Within r²SCAN, near-interfacial Cu_i defect in an a-Al$_2$O$_3$/a-InGaZn$_4$O$_7$ stack (1.8 Å into the amorphous Al2O3 from interface 1, bonded to 4 O at charge +3, bonded to 4 O at charge +1) (remark: one site in one model; shallow levels aren't counted) is found to have a stable defect charge from VBM to CBM of amorphous InGaZn$_4$O$_7$ of 2 e.